Calculated properties

When Cu on Ti's site in rutile TiO2 (P42/mnm) (charge -1, spin 1, about D2h symmetry, nucleus: Cu with 6 O at 1.99 Å, part of the defect and with the most spin) is calculated with DD-PBE0 on HSE06 geometries (remark: transition-metal guests' couplings missed their lab check; the orbital term is left out, and may be large), the axial ⁶³Cu hyperfine coupling b (A∥ = a + 2b) is -16.2 MHz.

When Cu on Zn's site next to F on O's site in wurtzite ZnO (P63mc) (charge +1, spin 1/2, about Cs symmetry, nucleus: Cu with 3 O at 1.87 to 1.90 Å, part of the defect and with the most spin) is calculated with PBEsol on HSE06 geometries (remark: transition-metal guests' couplings missed their lab check; the orbital term is left out, and may be large), the axial ⁶³Cu hyperfine coupling b (A∥ = a + 2b) is -200 MHz.